Compound; Space group; System; Theory; Remark; Result
GaAl4N2P3; R3m; -1.6% biaxial strain in the (10-10) plane; BEEF-vdW; -; "E_strain 5.496 meV atom⁻¹; mean biaxial stress (tension positive) -3.307 GPa"
MgCd3Ga5; Fmm2; +2.4% shear strain between [100] and [001]; PET-OMat-S (machine-learned potential); -; "E_strain 0.267 meV atom⁻¹; tangential stress 0.159 GPa"
MnNi6Ga; P4/mmm; -1.6% uniaxial strain along [001]; LAK; doubtful; "E_strain 0.711 meV atom⁻¹; uniaxial stress σ (positive in tension) -1.309 GPa"
Cu5Sn; R32; +1.5% shear strain between [1-100] and [0001]; PET-MAD-S 1.6 (machine-learned potential); -; "E_strain 0.439 meV atom⁻¹; tangential stress 0.723 GPa"
Nb5Ir7; Pmm2; +3.6% biaxial strain in the (001) plane; PET-OMat-S (machine-learned potential); -; "E_strain 48.55 meV atom⁻¹; mean biaxial stress (tension positive) 11.54 GPa"
C7H8N4S; P2_1; -2% biaxial strain in the (001) plane; rVV10; doubtful: the cell isn't fully relaxed; "E_strain 0.675 meV atom⁻¹; mean biaxial stress (tension positive) -0.641 GPa"
Pd2Au8InSn; P-1; -0.75% biaxial strain in the (001) plane; r2SCAN; doubtful; E_strain 0.740 meV atom⁻¹
IrIn2; Fddd; +3% biaxial strain in the (001) plane, other dimensions held; PET-MAD-S 1.6 (machine-learned potential); -; "E_strain 27.22 meV atom⁻¹; mean biaxial stress (tension positive) 6.813 GPa"
ordered Ga0.5Al0.5Se; P-6m2; -2% biaxial strain in the (0001) plane; MACE-MPA-0+D3(BJ) (machine-learned potential); -; "E_strain 7.558 meV atom⁻¹; mean biaxial stress (tension positive) -2.623 GPa"
dicopper oxide; Pn-3m; +2.25% shear strain between [110] and [001]; PET-OMAD-S (machine-learned potential); -; "E_strain 0.161 meV atom⁻¹; tangential stress -0.004 GPa"
CdHg4Se3STe; C222_1; -1% biaxial strain in the (010) plane; HSEsol; -; "E_strain 0.839 meV atom⁻¹; mean biaxial stress (tension positive) -0.455 GPa"
GeSb2Te4; R-3m; +4.5% biaxial strain in the (0001) plane, other dimensions held; r2SCAN; doubtful; E_strain 36.43 meV atom⁻¹